DFT results

According to HSE06-D3(BJ)//r²SCAN+rVV10, the reaction Ge-H* + ZnEt2 → Ge-ZnEt* + C2H6 (ligand exchange on a hydrogen-ended surface) on Ge(111) with one H atom bonded to every first-layer Ge atom (1.25 nm² supercell) (remark: not checked against measurements) has a ΔE_ads before reaction (negative if bound) of -0.54 eV, a reaction energy after desorption of the gaseous product, relative to the separated reactants of -1.40 eV, a pre-desorption reaction energy, from separated reactants to adsorbed products of -1.63 eV and an E_des of the gaseous product of 0.23 eV.
At the rev-vdW-DF2//r²SCAN+rVV10 level, the ligand transfer F* + Al(NMe2)3 → NMe2* + AlF(NMe2)2, which hands NMe2 to the added Al atom (originally bonded to 5 F) on α-AlF3(01-12) plus one AlF3 unit (1.92 nm² supercell) (remark: not checked against measurements) shows an adsorption energy of the reactant in the initial state, negative when bound of -2.47 eV and a ΔE (separated reactants → separated products, most stable surface structure found) of -0.79 eV.